Computed values

CoAg₂Cu [Pmm2, No. 25], Mn_Cu defect, dopant: Mn, 25% | PBEsol+DMFT | highest long-lived on-site d-electron moment in the paramagnetic (PM) phase 3.858 μB | largest instantaneous d-shell moment m_inst 3.944 μB
VO2 [Cmcm], (110) surface, 4.7 Å film | DFT-HSE06 (remark: doubtful: it includes the strain energy of another functional's geometry) | E_surf 0.47 J/m²
MoSi₇C₈ [P3m1, No. 156], In_Si defect (site 4 of 7), dopant: In, 14.3% | DFT-PBEsol | electronic DOS in a window of about ±0.4 eV centered on the Fermi energy 0.171 states/eV per atom
Sn₃Se₄ [R3̄m, No. 166], two-dimensional structure, 1 ML | r²SCAN+rVV10 (remark: doubtful) | electronic DOS in a window of about ±0.2 eV centered on the Fermi energy 0.410 states/eV per atom
SrCa₂Zn₃ [P4/mmm, No. 123] | MACE-MPA-0 (machine-learned potential) | cell volume per atom 26.7 Å³ per atom
HfSnO4 [Pnc2] | DFT-HSE06 (remark: doubtful) | hole effective mass m_h* harmonically averaged over directions 2.189 m_0
CaCu₃O₄ [Pm3̄n, No. 223], neutral V_O defect, 32-atom host supercell | DFT-r2SCAN | electronic DOS in a window of about ±0.4 eV centered on the Fermi energy 0.380 states/eV per atom
TaMoRuPt [Pmmm, No. 47] | DFT-r2SCAN | a 3.983 angstrom | b lattice parameter 3.939 angstrom | lattice constant c 3.908 angstrom | calculated density 15.52 g/cm3 | average nearest-neighbor distance ⟨d_NN⟩ 2.774 angstrom | average distance between Ta and its 12 nearest neighbours 2.788 angstrom
BaSr₂CaZr₂Ti₂O₁₂ [R3m, No. 160] | LC-ωPBE | theoretical band gap 9.47 eV
Y₆PtTe₃S₂ [C2/m, No. 12], Br_S defect, 1/8 substitution | BEEF-vdW (remark: doubtful: it includes the strain energy of another functional's geometry) | energy of substitution 1.84 eV
Y2PtZn3 [Pmm2], In substituting for Zn (next to 2 Pt and 1 Zn), 1 in 24 | DFT-HSE06 | electronic DOS in a window of about ±0.4 eV centered on the Fermi energy 0.518 states/eV per atom
chalcopyrite copper indium diselenide [I4̄2d, No. 122], Sb_Se defect, 1/16 substitution | DFT-r2SCAN | a 5.809 angstrom | lattice constant c 11.79 angstrom | mean dopant-site bond length (CN = 4) 2.633 angstrom | volume change per atom 1.222 %